Calculated properties

r²SCAN gives the Ru_{Zr} defect in zirconium(IV) silicate (ZrSiO₄) (space group I4₁/amd) a closest ruthenium–oxygen distance, charge state +2 of 1.96 angstrom, a displacement of Ru from the lattice site in charge state +2 of 0.15 angstrom, a closest ruthenium–oxygen distance, charge state +1 of 1.99 angstrom, a displacement of Ru from the lattice site in charge state +1 of 0.29 angstrom, a closest ruthenium–oxygen distance, charge state -4 of 2.10 angstrom and a displacement of Ru from the lattice site in charge state -4 of 0.74 angstrom.